First-principles data

Os₂AuBe₃ in P4/mmm, no. 123 by G₀W₀@r2SCAN => G0W0 electron lifetime at 2 eV 8.0 fs, inelastic mean free path (IMFP) of 2 eV electrons from G₀W₀ 6.6 nm, inelastic mean free path (IMFP) of 5 eV electrons from G₀W₀ 1.9 nm, G0W0 hole lifetime at 2 eV 3.8 fs, G0W0 hole inelastic mean free path at 2 eV 1.33 nm